Computed values

Calculations on the vacancy–B complex (V_Al–B_Al) in 2H-AlN (global-minimum configuration found for each charge state) with DFT-HSE06 (remark: not checked against measurements) yield a (-2/-3) charge transition level above the VBM at -1.5% hydrostatic volume change of 3.054 eV, a (-2/-3) charge transition level above the VBM at +1.5% hydrostatic volume change of 3.000 eV, an ε(-2/-3) − E_VBM at -2% biaxial (001) strain of 3.377 eV, an ε(-2/-3) − E_VBM at +2% biaxial (001) strain of 2.677 eV, an ε(-2/-3) − E_VBM for the lowest-energy orientation under [100] uniaxial stress at -1% strain of 3.089 eV and an ε(-2/-3) − E_VBM for the lowest-energy orientation under [100] uniaxial stress at +1% strain of 2.952 eV.